DFT results

GeAs<sub>4</sub>Se<sub>7</sub> [P-3m1] by r2SCAN+rVV10 → elastic tensor component C<sub>11</sub> 117 GPa, elastic tensor component C<sub>12</sub> 30.5 GPa, elastic tensor component C<sub>13</sub> 21.0 GPa, elastic tensor component C<sub>33</sub> 43.5 GPa, elastic tensor component C<sub>44</sub> 21.3 GPa, elastic tensor component C<sub>14</sub> 9.4 GPa
Cm<sub>2</sub>SnI<sub>2</sub> [P-3m1] by r2SCAN+rVV10 → effective mass of electrons 0.36 m₀
C<sub>10</sub>H<sub>10</sub>F<sub>6</sub>N<sub>2</sub>Ti [Ibam] by r2SCAN+rVV10 → energy separation between the two highest valence bands 0.00 eV
Mn<sub>4</sub>CuAl<sub>5</sub> [P4/mmm] by DFT (r2SCAN) → K<sub>0</sub> 104 GPa
Hf<sub>2</sub>NbAl [P4/mmm] by DFT (r2SCAN) → mean atomic volume 19.5 Å^3/atom
LaSn5 [Immm] by DFT (r2SCAN) → main component V<sub>zz</sub> of the EFG tensor at La 5.93 ×10²¹ V/m², quadrupole asymmetry parameter for lanthanum 0.66, modulus of the lanthanum nuclear quadrupole coupling e²Qq/h 29.6 MHz, highest La NQR frequency 6.05 MHz
GdNiIn [P-62m] by DFT (r2SCAN) → net spin moment 2.49 Bohr magnetons per atom
C<sub>10</sub>H<sub>9</sub>N<sub>3</sub>O<sub>4</sub> [P-1] by r2SCAN+rVV10 → N 2p orbital occupancy per atom 3.0, band center ε_2p − E<sub>VBM</sub> of occupied N states -6.33 eV
Ni<sub>5</sub>InGa<sub>2</sub> [I4/mmm] by DFT (r2SCAN) → lightness (L*) 78, a* value 2, CIELAB b* 16, chroma (C*<sub>ab</sub>) 16
Fr<sub>2</sub>CaSnCl<sub>6</sub> [Fm-3m] by r2SCAN+rVV10 → energy separation between the two highest valence bands 1.59 eV
MnNbO4 [C2/m] by r2SCAN+U → Mn 3d orbital occupancy per atom 4.9, band center ε_3d − E<sub>VBM</sub> of occupied Mn states -3.84 eV, Nb 4d orbital occupancy per atom 2.5, band center ε_4d − E<sub>VBM</sub> of occupied Nb states -4.64 eV, O 2p orbital occupancy per atom 4.9, band center ε_2p − E<sub>VBM</sub> of occupied O states -3.56 eV
Sr<sub>2</sub>BeP<sub>2</sub> [Cmc2<sub>1</sub>] by DFT (r2SCAN) → shortest Be–P distance 2.13 Å, shortest Sr–P distance 3.02 Å
CaZn<sub>2</sub>(PO<sub>4</sub>)<sub>2</sub> [P-1] by DFT (r2SCAN) → elastic tensor component C<sub>24</sub> 0.9 GPa, elastic tensor component C<sub>25</sub> -5.6 GPa, elastic tensor component C<sub>26</sub> -9.5 GPa, elastic tensor component C<sub>34</sub> -1.7 GPa, elastic tensor component C<sub>35</sub> 0.5 GPa, elastic tensor component C<sub>36</sub> -10.2 GPa
FeSi-type TcSi by DFT (r2SCAN) → K<sub>0</sub> 242 GPa
La<sub>2</sub>MnCrO<sub>6</sub> [P-1] by r2SCAN+U → shortest Mn–O distance 1.93 Å, shortest Cr–O distance 1.98 Å, shortest La–O distance 2.41 Å
Li<sub>4</sub>OsH<sub>6</sub> [R-3c] by DFT (r2SCAN) → ab-plane effective electron mass 0.78 m₀, electron m* (∥ c) 0.79 m₀